Task: estimate the r²SCAN+rVV10 on rescaled r²SCAN geometries result for nitrogen trapped by the oxygen vacancy in RuO2 (ruthenium(IV) oxide) (space group P4_2/mnm) (N in 3-fold Ru coordination) (remark: not checked against measurements; run without spin, though r2SCAN would give the crystal moments).
Answer: binding energy of interstitial N to the vacancy (positive if they attract, without zero-point energy) 5.49 eV and binding energy of interstitial N to the vacancy (positive if they attract, with zero-point energy from r2SCAN) 5.50 eV

Task: estimate the RPBE on rescaled r²SCAN geometries result for N trapped at a vacancy in Os (space group P63/mmc) (N next to 3 Os) (remark: not checked against measurements).
Answer: binding energy of interstitial N to the vacancy (positive if they attract, without zero-point energy) 2.09 eV and binding energy of interstitial N to the vacancy (positive if they attract, with zero-point energy from r2SCAN) 2.14 eV